First-principles data

Q: What does DFT-LDA give for Cu substituting for Mg (site 1 of 3) in MgZnO2 [P3m1] (1 in 9)?
A: The lattice constant a is 3.223 Å, the lattice constant c is 15.27 Å, the mean distance from the doped site to its 4 nearest neighbours is 1.953 Å and the change in volume per atom is -0.193 %.

Q: What does HSE give for the (001) face of alpha-cristobalite SiO2 [No. 96] (t_film = 5.3 Å)?
A: The electron affinity is 4.16 eV.
In experiments on SiO2 (amorphous), the electron affinity is 0.9 eV (300 K, approximate).

Q: What does r²SCAN give for Pd5Sr [No. 191]?
A: The density of states within about 0.4 eV of the Fermi level is 0.804 states/eV per atom.

Q: What does PBE0@PBE give for the (101) surface of CaCdF4 [P4/mmm] (9.5 Å film)?
A: The computed band gap is 7.04 eV.

Q: What does GFN1-xTB (tight binding) give for a Bi_S center (site 1 of 4) in ZrW3S8 [No. 187] (substituted fraction x = 1/24) (remark: doubtful: it relaxed to a cell whose proportions differ from the given one's by over 8%)?
A: The density of states within about 0.4 eV of the Fermi level is 0.324 states/eV per atom.

Q: What does r²SCAN give for Ge3Sn2SiN8 [No. 6]?
A: The energy of mixing from Ge3Si3N8 and Ge3Sn3N8 in the Pm structure is 13.68 meV/atom.

Task: estimate the GGA-PBE result for the (110) face of bcc Mo (t_film = 6.7 Å).
Answer: density of states within about 0.2 eV of the Fermi level 1.012 states/eV per atom

Q: What does GGA-PBE give for a neutral O vacancy (next to 1 Si) in Mg4SnSiO8 [F-43m] (28-atom cell, from the pure elements)?
A: The formation energy is 5.98 eV.

Task: estimate the GGA-PBEsol result for the (100) face of NiCoHfSi2 [No. 119] (t_film = 3.7 Å).
Answer: surface energy 2.37 J/m²

Q: What does PET-MAD-S 1.6 (machine-learned potential) give for the (100) surface of Ti4MoN5 [C2/m] (12.9 Å film)?
A: The surface energy is 2.84 J/m².

Task: estimate the GGA-PBEsol result for the (100) surface of MnZnF2Cl2 [Cmmm] (13.6 Å film).
Answer: ionization potential 6.28 eV

Task: estimate the GGA-PBEsol result for Sn4As3P [Pm-3m].
Answer: lattice constant a 5.673 Å

Task: estimate the DFT-LDA result for TlPb [R-3m].
Answer: density of states within about 0.2 eV of the Fermi level 0.439 states/eV per atom and mean Fermi velocity 11.72 10⁵ m/s

Q: What does PET-OMat-S (machine-learned potential) give for PdNi3Si4 [P21/m] (remark: without LO-TO splitting)?
A: The highest zone-center phonon frequency is 415 cm⁻¹.

Q: What does GGA-PBEsol give for the (11-20) surface of CuInO2 [P3m1] (3.4 Å film)?
A: The electron affinity is 4.22 eV.

Task: estimate the WC result for CV2 [P-3m1].
Answer: density of states within about 0.2 eV of the Fermi level 0.529 states/eV per atom and mean Fermi velocity 2.234 10⁵ m/s